With HISS, we obtain for one added water molecule (whole or as two hydroxyls) in amorphous In-Ga oxide (In:Ga = 3:1) (at a site beside a void where it rests at charge 0 as two hydroxyls, with O bonded to Ga at 1.94 Å, In at 2.18 Å, and O bonded to In at 2.21 Å, In at 2.23 Å, Fermi level at the conduction band minimum, against water vapour) (remark: a learned potential made the glass; not checked against measurements, and a related check on crystals missed; without dispersion; one site in one model) an energy of formation for charge state 0 of -1.31 eV.

With rev-vdW-DF2, we obtain for the reaction Mo(C6H6)2(g) + 12 HCOOH(g) → Mo(s) + 24 CO(g) + 18 H2(g) (remark: this method missed its lab check, putting depositions too far uphill) an E<sub>elec</sub>(products) − E<sub>elec</sub>(reactants) of 28.21 eV, a Gibbs free energy change at 200 °C for gaseous reactants and products each at 1 bar of 3.94 eV, a Gibbs free energy change at 300 °C for gaseous reactants and products each at 1 bar of -0.13 eV and a Gibbs free energy change at 400 °C for gaseous reactants and products each at 1 bar of -4.22 eV.

With r²SCAN+rVV10, we obtain for a free-standing ZrO<sub>2</sub> slab (parent phase: polar orthorhombic Pca21, orientation: (001), cation layers: 3) (polar c axis, 1 O²⁻ moved from the negative face to the positive face per 1×2 surface supercell of 53 Å²) (remark: not checked against measurements; it may have no barrier to the lower form; only metastable) a surface energy γ (mean of both faces) of 2.13 J m-2, an excess energy over the monoclinic bulk crystal (space group P21/c) of 1217.0 meV per cation, a ΔE above the lowest-energy configuration found for the same film of 203 meV per cation and a ΔE<sub>vac</sub> (P+ surface minus P− surface) of 0.68 eV.

Calculations on Ta(NH<sub>3</sub>)Br<sub>2</sub>* → TaBr<sub>2</sub>* + NH<sub>3</sub>* on the N-terminated ε-TaN(10-11) surface with rev-vdW-DF2 (remark: this method missed its lab check) yield an E<sub>TS</sub> − E<sub>IS</sub>, with the adsorbed reactant as initial state of 0.59 eV.